DFT results

* CoCu2O5Si (C2/m): r2SCAN meta-GGA maximum local spin moment 2.650 μ_B
* Cs2F6MnZn (Fm-3m): optPBE-vdW maximum local spin moment 4.556 μ_B
* Cr6FeMn (P4/mmm), substitutional platinum on the iron site, on 1 of 4 sublattice sites: r2SCAN meta-GGA (remark: doubtful) maximum local spin moment 3.464 μ_B
* F6NiSn2 (P-3): HSE06 hybrid DFT maximum local spin moment 1.803 μ_B
* ScNi5 (P6/mmm): DFT-LDA (remark: doubtful: the smearing may have much effect on the result) maximum local spin moment 0.000 μ_B
* GdKTe4 (P4/nbm): HSE12s maximum local spin moment 7.120 μ_B
* As2B4PSb (R3m), neutral missing arsenic atom (site 1 of 2), 32-atom supercell: r2SCAN+D4 (remark: doubtful: the cell, or its vacuum, may be too small for this result) maximum local spin moment 0.408 μ_B
* Fe7GaN2 (Fm-3m), neutral missing nitrogen atom, 40-atom supercell: HSE06 hybrid DFT maximum local spin moment 3.131 μ_B
* CoIr9Ru2 (P4/mmm): DFT (PBEsol) (remark: doubtful) maximum local spin moment 0.549 μ_B
* alpha-Cs3Sb2Cl9 (P-3m1), Cd substituting for Sb, 25% Cd: DD-r2SCANH maximum local spin moment 0.176 μ_B
* Sr2Mn2OSe2F2 (I4/mmm): MS1 maximum local spin moment 4.370 μ_B
* FeF2 (C2/m), (110) surface, 6.5 Å film: HSE06 hybrid DFT (remark: not the ground state) maximum local spin moment 3.583 μ_B
* AuC24Mg15 (Cm): rMS-RPBEl maximum local spin moment 0.152 μ_B
* Fe2GeO5 (Cmcm), (001) surface, 4.7 Å film: HSE06 hybrid DFT maximum local spin moment 3.635 μ_B
* (11-20)-oriented CdCl6CrTl surface (P312), slab thickness = 6.5 Å: HSE06 hybrid DFT maximum local spin moment 2.790 μ_B
* Mn2Co21B6 (Fm-3m), Cu substituting for Co (3-fold site), 1 in 21: HSE06 hybrid DFT maximum local spin moment 3.987 μ_B